Calculated properties

an intermediate complex in the ligand exchange ScCl3 + Ga(CH3)3 → Sc(CH3)Cl2 + Ga(CH3)2Cl in the gas phase (singlet state, old and new bonds both present) was studied in ωB97X-D3(BJ), where its r_Ga–Cl (bond formed during the reaction) equals 2.46 angstrom and its MBO(Ga–Cl) for the bond formed during the reaction equals 0.34.